Computed values

r2SCAN+D3(BJ) predicts that a 2D sheet of Ni₂SnTe₂ in P6₃/mmc (2 monolayers) has a theoretical band gap of 0.0 eV.
DFT (r2SCAN) gives the point defect H_O (6-fold site) in Ca₆SnO₈ in Fm3̄m (site fraction 1/16) a substitution energy E_sub of 6.9 eV.
MACE-MPA-0 (machine-learned potential) gives MgZn₂HgSTe₃ in Pm a polycrystalline shear modulus in the Voigt-Reuss-Hill approximation of 16.49 GPa, an isotropic Young's modulus in the Voigt–Reuss–Hill (VRH) scheme of 43.67 GPa, a highest Gamma-point phonon wavenumber of the calculated cell of 296.3 cm-1, a mixing energy relative to MgZn₃STe₃ and MgHg₃STe₃ in the Pm structure of -0.402 meV atom⁻¹, a νH of 0.324 and a longitudinal wave velocity of the polycrystalline aggregate of 3.457 km s⁻¹.
optB86b-vdW predicts that the (100) surface plane of LaNiSiN in P4/nmm (9.5 Å thick film) has a work function of 3.3 eV.
DFT (PBEsol) gives Sc₄BBrCl₄ in C2/m a lowest q = 0 optical phonon frequency ν_opt (minus sign if imaginary) of 65.24 cm-1.
DFT (r2SCAN) gives Al substituting for Sc (site 1 of 2) in Y3ScO6 in R-3 (1 in 4) a theoretical widest gap in the density of states around EF of 5.140 eV and a theoretical electronic gap between occupied and empty levels of 5.140 eV.
r2SCAN+D3(BJ) predicts that Zr₂SiAsTe₂ in P4̄m2 has an atomic volume of 23 Å^3/atom.
DFT (r2SCAN) predicts that the neutral point defect V_Co (next to 6 Co) in Ta₄Co₇Ag in R3̄m (36-atom simulation cell, with respect to the elemental phases) has a defect formation enthalpy ΔHf of 1.9 eV.
PET-OMat-S (machine-learned potential) predicts that CsKNa₂SeTe in P4mm has an atomic volume of 36 Å^3/atom.
PET-MAD-S 1.6 (machine-learned potential) predicts that the (0001) surface plane of Nb₃W in R3̄m (3.7 Å thick film) has a surface formation energy of 2.8 J m-2.
DFT (r2SCAN) gives the neutral point defect V_Ga (next to 2 Ga) in Sr₃PdGa₃ in P1̄ (28-atom simulation cell, with respect to the elemental phases) a defect formation enthalpy ΔHf of 1.1 eV.
DFT (PBEsol) gives the (101) surface plane of Zr₄ZnGa in P4/mcc (8.2 Å thick film) a surface formation energy of 1.8 J m-2.
hybrid DFT (HSE06) gives the neutral point defect Ti_Ge in TiGeO₄ in Cmmm (24-atom simulation cell, with respect to the elemental phases) (remark: doubtful: it includes the strain energy of another functional's geometry) a defect formation enthalpy ΔHf of -4.3 eV.
mBEEF gives the point defect Sn_Ga (site 2 of 2) in Sc₃In₃Ga₂N₈ in P2/m (site fraction 1/4) a substitution energy E_sub of 1.6 eV.
DFT-LDA predicts that ZnCdV₂O₇ in C2 has a heat of formation of -2.2 eV atom⁻¹.
DFT-LDA predicts that delta-titanium dihydride has an average vF of 1.914 10⁵ m/s.
DFT (r2SCAN) predicts that the point defect In_Pb (site 1 of 4) in Pb₄Sn₂Se₅Te in P3m1 (site fraction 1/12) has a substitution energy E_sub of 0.5 eV.
optPBE-vdW predicts that the (10-10) surface of Zr6SiSb2 in P-62m (19.5 Å film) has a density of electronic states g(E) within roughly 0.2 eV on either side of the Fermi level of 0.659 states/eV per atom.
DFT (PBEsol) predicts that SrAgAl3Ga3 in P4mm has a theoretical band gap of 0.0 eV.
DFT (r2SCAN) gives MgZrPd in P31m an a of 7.395 angstrom and a c of 3.606 angstrom.
r2SCAN-L predicts that the point defect Hf_Ta (site 2 of 2) in ZrTiTa₂Si₈ in Pmm2 (site fraction 1/8) (remark: doubtful: it includes the strain energy of another functional's geometry) has a substitution energy E_sub of -0.9 eV.
WC predicts that the (100) surface plane of Na₅HCl₄ in I4/mmm (7.8 Å thick film) has a surface formation energy of 0.4 J m-2.
DFT (r2SCAN) gives the neutral point defect V_Ni (9-fold site) in Hf₃Ni₄Si₂ in P31m (27-atom simulation cell) a density of electronic states g(E) within roughly 0.4 eV on either side of the Fermi level of 0.647 states/eV per atom.
MACE-MPA-0 (machine-learned potential) predicts that the point defect Ga_Pt (next to 8 Co and 4 Pt) in Co₄Pt₅ in I4/mmm (site fraction 1/15) has a substitution energy E_sub of -0.9 eV.
hybrid DFT (HSE06) predicts that Sr₃Ag₉Zn₂ in Immm has a heat of formation of -0.2 eV atom⁻¹.
PET-OMAD-S+D3(BJ) (machine-learned potential) gives SnZnTe₂ in P6₃mc a compression modulus of 33 GPa.
DFT (PBEsol) predicts that the point defect Cr_Ga in chalcopyrite copper gallium ditelluride in I4̄2d (site fraction 1/10) has a M_tot per cell of 3 μ_B and a maximum atom-resolved spin moment of 3.275 μ_B.
hybrid DFT (HSE06) predicts that the (100) surface of Mn2Fe5Al in I4/mmm (3.9 Å film) (remark: doubtful) has a work function of 4.4 eV.
DFT (r2SCAN) predicts that radium oxide in Fm3̄m has an atomic volume of 24 Å^3/atom.
PET-OMat-S (machine-learned potential) gives Sc₂Mn₂CoAl in C2/m an isotropic aggregate VS of 3.298 km s⁻¹ and a Debye temperature (elastic) of 444.3 K.
SCAN+rVV10 predicts that the (110) surface of InGaSb2 in Pmc21 (15.4 Å film) (remark: doubtful: it includes the strain energy of another functional's geometry) has a surface formation energy of 0.5 J m-2.
PET-OMAD-S (machine-learned potential) gives LaBiTe in Pnma a compression modulus of 52 GPa.